Computed values

formula  space group  functional  VRH shear modulus G [GPa]  Young's modulus E in the Hill approximation [GPa]  c$_{11}$ [GPa]  c$_{12}$ [GPa]  c$_{13}$ [GPa]  c$_{33}$ [GPa]
Co$_6$PtNi  P$\bar{6}$m2  SevenNet-l3i5 (machine-learned potential)  70.32  187.4  289.6  167.4  94.93  382.2